| formula | space group | system | method | remark | result |
|---|---|---|---|---|---|
| strontium scandium oxide Sr3Sc4O9 | R-3 | - | MACE-MPA-0 (machine-learned potential) | without LO-TO splitting | highest Γ-point phonon frequency 725 1/cm |
| inverse perovskite InTi3N | - | +1% biaxial strain in the (001) plane | PET-OMat-S (machine-learned potential) | without LO-TO splitting | highest Γ-point phonon frequency 585 1/cm |
| CsRbLi2I4 | Imm2 | +2% biaxial strain in the (100) plane, other dimensions held | PBEsol | without LO-TO splitting | highest Γ-point phonon frequency 316 1/cm |
| CoRh2Pd intermetallic | I-4m2 | - | AM05 | doubtful: it includes the strain energy of another functional's geometry | enthalpy of formation 0.14 eV atom⁻¹ |
| TaZnAl2 intermetallic | P4/mmm | - | PBEsol | - | density of states N(E) averaged over approximately EF ± 0.2 eV 0.438 states/eV per atom; ⟨vF⟩ 6.182 10⁵ m/s; isotropic shear modulus μ (Hill approximation) 79.29 GPa; aggregate Young's modulus Y (VRH) 199.5 GPa; elastic stiffness coefficient c11 215.6 GPa; elastic stiffness coefficient c12 111.5 GPa |
| magnesium zinc selenide MgZnSe2 | R-3m | - | LDA | - | enthalpy of formation -0.86 eV atom⁻¹ |
| BaSrAuBi intermetallic | F-43m | - | PBEsol | - | mh* (harmonic average over directions) 0.238 mₑ; isotropic shear modulus μ (Hill approximation) 18.22 GPa; aggregate Young's modulus Y (VRH) 47.07 GPa; elastic stiffness coefficient c11 71.04 GPa; elastic stiffness coefficient c12 21.06 GPa |
| Al3SbAs2 | I-4m2 | - | PBEsol on HSE06 bands + spin-orbit coupling | - | orientation-averaged electron mobility at 300 K 370.1 cm²/Vs; basal-plane electron mobility at 300 K 425.4 cm²/Vs; c-axis electron mobility μn (300 K) 259.5 cm²/Vs; p-type carrier mobility at 300 K (orientational average) 569.0 cm²/Vs; μh,ab (300 K) 681.6 cm²/Vs; hole mobility along the c axis at 300 K 343.9 cm²/Vs |
| Y4RuNi3 | P4/mmm | - | PET-OMat-S (machine-learned potential) | without LO-TO splitting | highest Γ-point phonon frequency 195 1/cm |
| Sn2GeSi5 | P-42m | - | PET-MAD-S 1.6 (machine-learned potential) | - | compression modulus 70 GPa |
| yttrium gallium silicide Y2GaSi | Pm | - | r²SCAN | - | density of states N(E) averaged over approximately EF ± 0.4 eV 0.590 states/eV per atom; highest zone-center phonon frequency of the computed cell 299.7 1/cm; formation energy referenced to the Cmcm phases of YGa and YSi -23.41 meV atom⁻¹ |
| Cu3Rb2KAsP | R3m | - | r²SCAN+D3(BJ)-ATM | - | mean atomic volume 25.3 A^3/atom |